compound; case; theory; remark; result
an O vacancy near the interface of amorphous HfO2 on amorphous In3GaZn2O8; 2.5 Å into the amorphous In3GaZn2O8 from interface 1, at a site bonded to 3 In + 1 Zn; HISS; "one site in one model; the glass itself may hold the carrier; a lower structure may be missing; the same calculation in HSE06 missed its lab check"; transition level above valence band of amorphous In3GaZn2O8 (+2/0) 2.83 eV
near-interface oxygen vacancy in a-Al2O3/a-In3GaZn2O8; layer: amorphous Al2O3, distance from interface 1: 3.2 Å, bonded atoms: 3 Al; HISS; "one site in one model; one charge is only metastable; the same calculation in HSE06 missed its lab check"; transition level above valence band of amorphous In3GaZn2O8 (+1/0) 3.31 eV